Simulation summary

GFN1-xTB (tight binding) predicts that a neutral niobium-on-molybdenum antisite in niobium molybdenum selenide Nb₂MoSe₆ in P-1, no. 2 (cell size N_atoms = 36) (remark: doubtful: it relaxed to a cell whose proportions differ from the given one's by over 8%) has a N(E) within ~0.4 eV of E_F of 0.723 states/eV per atom.